DFT results

When CoRu4Ir (space group Amm2) is calculated with r2SCAN, the elastic stiffness C11 is 619 GPa, the elastic stiffness C12 is 174 GPa, the elastic stiffness C13 is 182 GPa, the elastic stiffness C22 is 567 GPa, the elastic stiffness C23 is 194 GPa and the elastic stiffness C33 is 554 GPa.
When Cl₆IrLiTl₂ (space group P3̄m1, No. 164) is calculated with r2SCAN+rVV10, the number of electrons in occupied 6s states per Tl atom is 2.0, the band center ε_6s − E_VBM of occupied Tl states is -3.89 eV, the number of electrons in occupied 6p states per Tl atom is 0.7, the number of electrons in occupied 5d states per Ir atom is 7.4, the band center ε_5d − E_VBM of occupied Ir states is -2.32 eV and the number of electrons in occupied 3p states per Cl atom is 5.4.
When BaN (space group C2/m) is calculated with r2SCAN+rVV10, the shear modulus is 19.2 GPa, the E-modulus is 47.8 GPa, the Poisson ratio (ν) is 0.24, the mass density is 5.24 g/cm^3, the bulk modulus under hydrostatic loading is 26.5 GPa and the universal elastic anisotropy index is 1.8.
We ran r2SCAN on Mg₂N₄SiTi (space group Pmn2₁, No. 31) and found that its electron band mass is 1.50 m_e.